Simulation summary

Within GGA-PBEsol, a 2-atom Pt cluster on the bare, p(2×2)-reconstructed Si(100) surface with buckled dimers (putative ground state, reactive adsorption included) (remark: the same calculation in r2SCAN+rVV10 missed its lab check; an atom lies within the surface; it reacts with the surface, and a lower structure may well be missing; the program warned about an electronic state) is found to have an average energy per atom needed to remove all atoms of the cluster from the surface to vacuum as free atoms of 6.91 eV.